{"formula": "gaseous V(SiH3)Cl3", "xc": "ωB97X-D3(BJ)", "dipole moment [D]": 0.92}
{"formula": "gaseous SiHCl2SiF3", "xc": "ωB97X-D3(BJ)", "dipole moment [D]": 1.42}
{"formula": "gaseous Nb(SiH3)2Cp(CO)3", "xc": "ωB97X-D3(BJ)", "dipole moment [D]": 4.84}
{"formula": "gaseous Sn(N(CH3)2)3(CH3)", "xc": "ωB97X-D3(BJ)", "dipole moment [D]": 1.09}
{"formula": "gaseous Ir(Me-amd)(C2H5)I(CO)", "case": "Me-amd: N,N'-dimethylacetamidinate", "xc": "ωB97X-D3(BJ)", "dipole moment [D]": 7.06}
{"formula": "gaseous CrO2(OOH)Cl", "xc": "ωB97X-D3(BJ)", "dipole moment [D]": 2.27}
{"formula": "gaseous Al(CH3)(OH)Cl", "xc": "ωB97X-D3(BJ)", "dipole moment [D]": 0.76}
{"formula": "gaseous Co(tmeda)(C3H9SSi)2 (C3H9SSi has SMILES C[Si](C)(C)[S-])", "case": "from the C2/c polymorph, 6 formula units per primitive cell", "xc": "rev-vdW-DF2", "dipole moment [D]": 6.84, "mean Co-S bond length [Å]": 2.203, "mean Co-N bond length [Å]": 2.140}
{"formula": "gaseous W(SiHClF)F5", "xc": "ωB97X-D3(BJ)", "dipole moment [D]": 1.37}
{"formula": "gaseous Co(Me-amd)(HCOO)", "case": "Me-amd: N,N'-dimethylacetamidinate", "xc": "ωB97X-D3(BJ)", "dipole moment [D]": 3.47}
{"formula": "gaseous Pd(NH2)(acac)", "case": "name: (acetylacetonato)(amido)palladium", "xc": "ωB97M-V without VV10//ωB97X-D3(BJ)", "dipole moment [D]": 2.83}
{"formula": "gaseous WH3(O)Cl", "xc": "ωB97X-D3(BJ)", "dipole moment [D]": 1.35}
{"formula": "gaseous Mn(iPr-amd)2", "case": "name: bis(N,N'-diisopropylacetamidinato)manganese", "xc": "ωB97M-V without VV10//ωB97X-D3(BJ)", "dipole moment [D]": 0.09}
{"formula": "gaseous MoH(CH2CHCHCH2)2(NH2)", "xc": "ωB97X-D3(BJ)", "dipole moment [D]": 0.40}
{"formula": "gaseous NbCl3I2", "xc": "ωB97X-D3(BJ)", "dipole moment [D]": 0.66}
{"formula": "gaseous Ta(NH2)Cl4", "xc": "ωB97X-D3(BJ)", "dipole moment [D]": 2.41}
{"formula": "gaseous TaBrCl4", "xc": "ωB97X-D3(BJ)", "dipole moment [D]": 0.18}
{"formula": "gaseous triplet CuH(hfac)Cl", "case": "hfac: hexafluoroacetylacetonate", "xc": "ωB97X-D3(BJ)", "remark": "a species has a lower, rearranged form; a species is a high-lying triplet, not what would really form", "dipole moment [D]": 2.85}
{"formula": "gaseous Y(OH)(OiPr)2", "case": "name: hydroxodiisopropoxoyttrium", "xc": "ωB97M-V without VV10//ωB97X-D3(BJ)", "dipole moment [D]": 0.17}
{"formula": "gaseous WO2ClF", "xc": "ωB97X-D3(BJ)", "dipole moment [D]": 1.78}
{"formula": "gaseous ZrC16H34N4Si2, the monomer of Zr2(C12H22N2Si2)2(NMe2)4", "case": "from the crystal with space group C2/c, 2 formula units per primitive cell", "xc": "rev-vdW-DF2", "dipole moment [D]": 1.73}
{"formula": "gaseous Al(CH3CH(CH3)O)(NH2NH)(CH3)", "xc": "ωB97X-D3(BJ)", "dipole moment [D]": 2.34}
{"formula": "gaseous OsO3(CH3O)(OH)", "xc": "ωB97X-D3(BJ)", "dipole moment [D]": 2.59}
{"formula": "gaseous V(acac)3", "case": "from the crystal with space group P21/c", "xc": "rev-vdW-DF2", "dipole moment [D]": 0.65, "lowest harmonic wavenumber [cm-1]": 20, "mean V-O bond length [Å]": 1.969}